- Cu2Ag (Cmcm, no. 63), using the Cu2In cell parameters: r2SCAN+SOC near-Fermi-level density of states (DOS, window half-width ≈ 0.2 eV) 0.309 states/eV per atom
- Zr5TiZn2In4 (I4/mmm, no. 139): LDA near-Fermi-level density of states (DOS, window half-width ≈ 0.4 eV) 0.801 states/eV per atom
- MgGeSe2 (P-3m1, no. 164): PBEsol elastic Debye temperature θ_D 325.3 K
- TiSi (Cmcm): CHGNet 0.3.0 (machine-learned potential) cell volume per atom 14.7 Å³/atom
- Zn4InGaO7 (P6_3/mmc, no. 194), (0001)-plane biaxial strain: -1.2%: BEEF-vdW cell volume per atom 12.3 Å³/atom
- Rb2V2Br3Cl3 (Pm, no. 6): WC (remark: not the ground state; doubtful: it includes the strain energy of another functional's geometry) formation energy referenced to the P63/mmc phases of RbVBr3 and RbVCl3 11.32 meV atom⁻¹
- Ta3NbAsN3 (Cm, no. 8): PET-OMAD-S (machine-learned potential) cell volume per atom 12.3 Å³/atom
- BaPtO3 (C2/m, no. 12): r²SCAN average bond length from Pt to its 6 closest atoms 2.035 Å
- Hf2As (I4/mmm, no. 139): PBEsol elastic modulus C13 91.44 GPa, elastic modulus C33 178.0 GPa, elastic modulus C44 58.29 GPa, directionally averaged bare plasma frequency 4.313 eV, intraband plasma energy for polarisation parallel to the basal plane 3.579 eV, unscreened plasma frequency along c 5.495 eV
- ZrPtAl (P-62m, no. 189): SevenNet-0 (machine-learned potential) enthalpy of formation -1.06 eV/atom
- BaCdO2 (P3_121, no. 152): HSE06 calculated electronic band gap 2.98 eV
- cuprite (Cu2O), (111)-plane biaxial strain: +1.5%: rigid-ion Morse (force field) strain energy E_s 1.948 meV atom⁻¹, average in-plane stress (σ_xx + σ_yy)/2 (tensile > 0) 1.702 GPa
- Nb2VAu9 (P-3m1, no. 164): LDA near-Fermi-level density of states (DOS, window half-width ≈ 0.4 eV) 1.286 states/eV per atom, electron spin polarization in an energy window around E_F 15.58 %, maximum local spin moment 2.399 Bohr magnetons
- Sr4Sb2O (I4mm, no. 107): PBEsol (remark: doubtful) static relative permittivity 23.5
- ZrAuCuIn (F-43m, no. 216): BEEF-vdW calculated electronic band gap 0.00 eV
- Au4PdSn3 (Pmm2, no. 25): WC near-Fermi-level density of states (DOS, window half-width ≈ 0.2 eV) 0.422 states/eV per atom
- Hf6PtAl2 (P-62m, no. 189), (11-20)-plane biaxial strain: -1%: PBEsol (remark: without LO-TO splitting) highest optical phonon frequency at Γ 322 cm-1
- Hf2TiSe4Te2 (P3m1), +4.5% shear strain between [11-20] and [0001]: SG4 near-Fermi-level density of states (DOS, window half-width ≈ 0.2 eV) 0.262 states/eV per atom
- HgZn2SeTe2 (P3m1, no. 156): PET-MAD-S 1.6 (machine-learned potential) (remark: without LO-TO splitting) highest optical phonon frequency at Γ 213 cm-1
- LiTaOsSn (F-43m, no. 216): MS2 directional harmonic mean hole mass ⟨1/m_h*⟩⁻¹ 0.494 m0
- Pd3Rh (Pm-3m, no. 221): PBEsol+SOC near-Fermi-level density of states (DOS, window half-width ≈ 0.2 eV) 1.819 states/eV per atom
- NbVCu8 (Cmmm, no. 65): r²SCAN near-Fermi-level density of states (DOS, window half-width ≈ 0.2 eV) 0.547 states/eV per atom
- HfWCS (P-6m2, no. 187): PBEsol elastic modulus C33 342.9 GPa, elastic modulus C44 65.00 GPa, ν_VRH 0.331, polycrystalline longitudinal sound velocity 5.047 km/s, shear sound speed (polycrystalline) 2.537 km/s, elastic Debye temperature θ_D 355.6 K
- AlScIrPt (F-43m, no. 216), using the MgScIrPt cell parameters: LDA near-Fermi-level density of states (DOS, window half-width ≈ 0.2 eV) 0.584 states/eV per atom, average electron speed at the Fermi level 5.172 10⁵ m/s